DFT results

With r2SCAN+rVV10 shifted to the HSE06 gap, we obtain for HgN₂Br₂ (C2/m) a n (λ = 589 nm, E at 7° to c) of 1.80, a RI at 589 nm (along b) of 1.80 and a principal refractive index at 589 nm (axis close to the bc-plane normal) of 2.08.